DFT results

Formula  System  Functional  Remark  Result
single gas-phase pair of neutral Mg and Xe atoms  Φ = V/V_C, with V_C the bare-nucleus Coulomb repulsion, lowest electronic state found  scalar-relativistic r2SCAN  not checked against measurements  screening function χ at an internuclear separation of 0.2 Å 0.242; screening function χ at an internuclear separation of 0.25 Å 0.187; screening function χ at an internuclear separation of 0.3 Å 0.149; screening function χ at an internuclear separation of 0.35 Å 0.121; screening function χ at an internuclear separation of 0.4 Å 0.0980; screening function χ at an internuclear separation of 0.45 Å 0.0799
single gas-phase pair of neutral Be and W atoms  Φ = V/V_C, with V_C the bare-nucleus Coulomb repulsion, lowest electronic state found  scalar-relativistic r2SCAN  not checked against measurements; lacks spin-orbit coupling, which matters here  screening function χ at an internuclear separation of 1.3 Å 0.00302; screening function χ at an internuclear separation of 1.4 Å 0.00210; screening function χ at an internuclear separation of 1.5 Å 0.00142; screening function χ at an internuclear separation of 1.6 Å 0.000925; screening function χ at an internuclear separation of 1.8 Å 0.000204; screening function χ at an internuclear separation of 2 Å -0.000436
an isolated pair of neutral Zr and Pd atoms  lowest electronic state found, the interaction energy over the bare nuclei's repulsion  scalar-relativistic r2SCAN  not checked against measurements  screening function χ at an internuclear separation of 0.3 Å 0.123; screening function χ at an internuclear separation of 0.35 Å 0.0983; screening function χ at an internuclear separation of 0.4 Å 0.0788; screening function χ at an internuclear separation of 0.45 Å 0.0624; screening function χ at an internuclear separation of 0.5 Å 0.0503; screening function χ at an internuclear separation of 0.6 Å 0.0343
single gas-phase pair of neutral Mg and Ni atoms  Φ = V/V_C, with V_C the bare-nucleus Coulomb repulsion, lowest electronic state found  scalar-relativistic r2SCAN  not checked against measurements  screening function χ at an internuclear separation of 1.6 Å 0.000994; screening function χ at an internuclear separation of 1.8 Å 0.000327; screening function χ at an internuclear separation of 2 Å -0.000172; screening function χ at an internuclear separation of 2.2 Å -0.000435
single gas-phase pair of neutral Sr and La atoms  Φ = V/V_C, with V_C the bare-nucleus Coulomb repulsion, lowest electronic state found  scalar-relativistic r2SCAN  not checked against measurements; r2SCAN's free La atom has a configuration that isn't the lowest in CCSD(T)  screening function χ at an internuclear separation of 1.1 Å 0.00642; screening function χ at an internuclear separation of 1.2 Å 0.00485; screening function χ at an internuclear separation of 1.3 Å 0.00365; screening function χ at an internuclear separation of 1.4 Å 0.00272; screening function χ at an internuclear separation of 1.5 Å 0.00204; screening function χ at an internuclear separation of 1.6 Å 0.00153
an isolated pair of neutral Co atoms  lowest electronic state found, the interaction energy over the bare nuclei's repulsion  scalar-relativistic r2SCAN  not checked against measurements  screening function χ at an internuclear separation of 0.25 Å 0.186; screening function χ at an internuclear separation of 0.3 Å 0.144; screening function χ at an internuclear separation of 0.35 Å 0.115; screening function χ at an internuclear separation of 0.4 Å 0.0923; screening function χ at an internuclear separation of 0.45 Å 0.0711; screening function χ at an internuclear separation of 0.5 Å 0.0549
single gas-phase pair of neutral Na and Bi atoms  Φ = V/V_C, with V_C the bare-nucleus Coulomb repulsion, lowest electronic state found  scalar-relativistic r2SCAN  not checked against measurements  screening function χ at an internuclear separation of 0.6 Å 0.0358; screening function χ at an internuclear separation of 0.7 Å 0.0251; screening function χ at an internuclear separation of 0.8 Å 0.0181
single gas-phase pair of neutral Rh and Ag atoms  Φ = V/V_C, with V_C the bare-nucleus Coulomb repulsion, lowest electronic state found  scalar-relativistic r2SCAN  not checked against measurements  screening function χ at an internuclear separation of 1.4 Å 0.00170; screening function χ at an internuclear separation of 1.5 Å 0.00115; screening function χ at an internuclear separation of 1.6 Å 0.000764; screening function χ at an internuclear separation of 1.8 Å 0.000299; screening function χ at an internuclear separation of 2 Å 4.45e-05; screening function χ at an internuclear separation of 2.2 Å -8.08e-05
an isolated pair of neutral Li and Na atoms  lowest electronic state found, the interaction energy over the bare nuclei's repulsion  scalar-relativistic r2SCAN  not checked against measurements  screening function χ at an internuclear separation of 0.05 Å 0.727; screening function χ at an internuclear separation of 0.07 Å 0.655; screening function χ at an internuclear separation of 0.1 Å 0.565; screening function χ at an internuclear separation of 0.125 Å 0.500; screening function χ at an internuclear separation of 0.15 Å 0.443; screening function χ at an internuclear separation of 0.2 Å 0.349
an isolated pair of neutral Ni and Ta atoms  lowest electronic state found, the interaction energy over the bare nuclei's repulsion  scalar-relativistic r2SCAN  not checked against measurements  screening function χ at an internuclear separation of 0.8 Å 0.0106; screening function χ at an internuclear separation of 0.9 Å 0.00685
single gas-phase pair of neutral As and Pd atoms  Φ = V/V_C, with V_C the bare-nucleus Coulomb repulsion, lowest electronic state found  scalar-relativistic r2SCAN  not checked against measurements  screening function χ at an internuclear separation of 0.3 Å 0.129; screening function χ at an internuclear separation of 0.35 Å 0.100; screening function χ at an internuclear separation of 0.4 Å 0.0804; screening function χ at an internuclear separation of 0.45 Å 0.0651; screening function χ at an internuclear separation of 0.5 Å 0.0514; screening function χ at an internuclear separation of 0.6 Å 0.0331
single gas-phase pair of neutral Tc and Pb atoms  Φ = V/V_C, with V_C the bare-nucleus Coulomb repulsion, lowest electronic state found  scalar-relativistic r2SCAN  not checked against measurements  screening function χ at an internuclear separation of 0.9 Å 0.00826; screening function χ at an internuclear separation of 1 Å 0.00581